amorphous 1:1:2 indium-gallium-zinc oxide, O atom (neighbours Ga at 1.83 Å (which has 3 O), Zn at 1.95 Å (4 O), Zn at 1.97 Å (4 O); 2.77 Å from the defect) at an O vacancy (charge +1; the missing O was bonded to 1 In, 1 Ga and 2 Zn; nearest metals Ga at 1.9 Å, Zn at 1.9 Å, In at 2.1 Å, Zn at 2.4 Å and In at 3.3 Å); LAK on r2SCAN geometries (remark: a learned potential made the glass; it may ionize in a larger cell; this form is never the stable one in HSE06); net s spin on the atom (in its PAW sphere) 0.005 electrons; net p spin on the atom (in its PAW sphere) 0.058 electrons